## Sr2Zn2GeSi (space group P-6m2, No. 187)
r²SCAN results
Ge quadrupolar coupling constant CQ (absolute value): 6.28 MHz
highest pure quadrupole resonance frequency of germanium: 1.05 MHz
EFG Vzz (Si): -0.67 ×10²¹ V/m²
EFG asymmetry (Si): 0.00

## NiMnSnSe3 (space group P21/m)
r2SCAN+rVV10 results
Mn quadrupolar coupling constant CQ (absolute value): 10.3 MHz
highest pure quadrupole resonance frequency of manganese: 2.78 MHz
EFG Vzz (Sn): -18.6 ×10²¹ V/m²
EFG asymmetry (Sn): 0.02

## wolframite-type NaScW2O8
r²SCAN results
Sc quadrupolar coupling constant CQ (absolute value): 13.9 MHz
highest pure quadrupole resonance frequency of scandium: 2.77 MHz
EFG Vzz (W): 17.5 ×10²¹ V/m²
EFG asymmetry (W): 1

## KTb2CuS4 (space group Cmcm, No. 63)
r²SCAN results
Cu quadrupolar coupling constant CQ (absolute value): 13.1 MHz
highest pure quadrupole resonance frequency of copper: 7.40 MHz

## HfZr2Fe9 (space group R-3m, No. 166)
r²SCAN results
Zr quadrupolar coupling constant CQ (absolute value): 5.83 MHz
highest pure quadrupole resonance frequency of zirconium: 1.75 MHz

## Fe(NH3)2C2O4 (space group C2/c, No. 15)
r2SCAN+U+rVV10 results
N quadrupolar coupling constant CQ (absolute value): 2.81 MHz
highest pure quadrupole resonance frequency of nitrogen: 2.18 MHz

## NH4MgBr3 (space group P63, No. 173)
r2SCAN+rVV10 results
Mg quadrupolar coupling constant CQ (absolute value): 0.897 MHz
highest pure quadrupole resonance frequency of magnesium: 0.269 MHz
EFG Vzz (Br): -8.05 ×10²¹ V/m²
EFG asymmetry (Br): 0.58
Br quadrupolar coupling constant CQ (absolute value): 60.1 MHz
highest pure quadrupole resonance frequency of bromine: 31.7 MHz

## La5Co2Al2 (space group Pbam, No. 55)
r²SCAN results
Al quadrupolar coupling constant CQ (absolute value): 5.08 MHz
highest pure quadrupole resonance frequency of aluminum: 1.35 MHz